Simulation summary

DFT (r2SCAN) predicts that Mg2SnZnO4 (Cmmm) has a mean distance from Sn to its 6 nearest neighbours of 2.386 Å. DFT-PBE gives TiSn2SiO8 (C2/m) a mean distance from Sn to its 6 nearest neighbours of 2.074 Å.